Simulation summary

La₄PdAg₃ in P4/mmm, point defect Zn_Pd, substitution level 1/4 by r2SCAN+SOC → near-Fermi-level density of states (DOS, window half-width ≈ 0.4 eV) 0.885 states/eV per atom
Mg₃Ir₂Cu in C2/m by r2SCAN → near-Fermi-level density of states (DOS, window half-width ≈ 0.4 eV) 0.268 states/eV per atom